formula & symmetry & theory & result \\
\hline
AgK2F3 & Immm & r²SCAN with spin–orbit coupling & valence-band spin splitting 0.00 meV; coefficient α of the SOC-induced valence-band spin splitting 0.00 eV Å; spin splitting of the conduction band 0.00 meV; conduction-band spin-splitting constant α 0.00 eV Å \\
Li3ScP2 & P-3m1 & DFT-r2SCAN & enthalpy of formation -1.07 eV per atom \\
MnFe2Si & Fm-3m & DFT-r2SCAN & NN Fe–Mn separation 2.41 angstrom; NN Fe–Si separation 2.41 angstrom \\
Sn2Ru3Sc & P-3m1 & DFT-r2SCAN & DOS at E_F 0.29 per eV per atom \\
HgYNa2F8 & P-1 & DFT-r2SCAN & electron effective mass for density of states calculations 23 m₀; effective density of states in the conduction band at room temperature 2.8e+21 cm^-3; ΔE to next CB (same spin) 3.76 eV; valence-band hole effective mass 26 m₀; m*_DOS,h 11 m₀; effective density of states in the valence band at room temperature 9.5e+20 cm^-3 \\
Y2Ag3 & Fdd2 & DFT-r2SCAN & imaginary part of the interband dielectric function at 0.5 eV 117; imaginary part of the interband dielectric function at 0.75 eV 63; imaginary part of the interband dielectric function at 1 eV 42; imaginary part of the interband dielectric function at 1.25 eV 30; imaginary part of the interband dielectric function at 1.5 eV 23; imaginary part of the interband dielectric function at 2 eV 11 \\
AlPtMg & Pnma & DFT-r2SCAN & average volume of magnesium atoms by Bader partitioning 6.0 Å3; average volume of platinum atoms by Bader partitioning 37.0 Å3; average volume of aluminum atoms by Bader partitioning 7.4 Å3 \\
Ir3Te4S2 & C2/m & DFT-r2SCAN & per-atom electron population of the occupied Ir(5d) states 7.9; band center ε_5d − E_F of occupied Ir states -3.32 eV; per-atom electron population of the occupied Te(5s) states 1.8; band center ε_5s − E_F of occupied Te states -12.34 eV; per-atom electron population of the occupied Te(5p) states 3.9; band center ε_5p − E_F of occupied Te states -4.33 eV \\
Cu2TeSe3 & Cc & DFT-r2SCAN & splitting of the top two valence bands 0.00 eV \\
Mo2Nb2Hf & Cmcm & DFT-r2SCAN & perceptual lightness L* 80; CIE a* 1; b* (CIELAB color) 4; metric chroma C*_ab 4 \\
Zn4Rh2Ni & I4/mmm & DFT-r2SCAN & Bader partial charge averaged over Ni sites -0.18 e; Bader partial charge averaged over Rh sites -0.63 e; Bader partial charge averaged over Zn sites 0.36 e \\
CoMo2TiP4 & P-3m1 & DFT-r2SCAN & average volume of titanium atoms by Bader partitioning 9.8 Å3; average volume of molybdenum atoms by Bader partitioning 13.7 Å3; average volume of cobalt atoms by Bader partitioning 9.5 Å3; average volume of phosphorus atoms by Bader partitioning 16.2 Å3 \\